With ωB97X-D3(BJ), we obtain for the gas-phase conversion of MoH(O)2Cl to MoH2(O)2 via protonolysis by H2 with release of HCl a Mo-H bond length in the first product (bond formed by the reaction) of 1.72 Å, a MBO of the newly formed Mo–H bond in product 1 of 0.94, a partial atomic charge (Hirshfeld) on Mo in product 1 of 0.86 e, a H-Cl distance (new bond, second product) of 1.28 Å and a H–Cl Mayer bond order in the second product (new bond) of 0.99.